PBEsol predicts that Sc2InAlN4 (space group R3m, no. 160) has a lowest ω_opt(Γ) (< 0 if imaginary) of 112.0 1/cm, an average high-frequency dielectric constant of 9.006 and a n∞ (orientational average) of 3.001.
GFN1-xTB (tight binding) predicts that In4NP3 (space group Pmm2, no. 25) has a lowest ω_opt(Γ) (< 0 if imaginary) of 49.49 1/cm.
Hartree-Fock gives γ-germanium(IV) nitride (ε_[001] = -1%, uniaxial) a lowest ω_opt(Γ) (< 0 if imaginary) of 163.9 1/cm.
PBEsol predicts that HfZr2C3 (space group P3m1) (+1.6% biaxial strain in the (0001) plane) has a lowest ω_opt(Γ) (< 0 if imaginary) of 80.56 1/cm.
SevenNet-0 (machine-learned potential) gives NbNi2 (space group Cmcm) (+1.6% biaxial strain in the (001) plane) a lowest ω_opt(Γ) (< 0 if imaginary) of 106.7 1/cm.
rVV10 predicts that SrCaBi4O8 (space group Cm, no. 8) ((100) plane strained biaxially by +2.4%) has a lowest ω_opt(Γ) (< 0 if imaginary) of 33.51 1/cm.
HSE06 gives LiSrZnF6 (space group P312, no. 149) ((0001) plane strained biaxially by +0.75%) a lowest ω_opt(Γ) (< 0 if imaginary) of -385.9 1/cm.
PBEsol gives In3AlAs4 (space group Pm, no. 6) a lowest ω_opt(Γ) (< 0 if imaginary) of 39.48 1/cm.